Simulation summary

a thermal average over PBEsol's bands (fitted to HSE06's, with spin-orbit coupling) gives Rb2BaBr4 [I-42d] a m*_h,cond (HSE06 bands) of 3.783 mₑ.
r²SCAN predicts that the Mn₂Fe₃In₃(105) surface [Immm, #71] (remark: perhaps lowered by a distortion) has a surface energy of 1.12 J/m².
HSE predicts that LaAsP [P21/c] has a theoretical lowest direct bandgap of 1.36 eV.
r²SCAN gives ordered BeGeAs₁.₅P₀.₅ [C2, #5] a theoretical density of 4.54 g/cc, a decomposition energy (negative if stable) of 3 meV/atom and a crystal binding energy relative to isolated atoms of 3.68 eV/atom.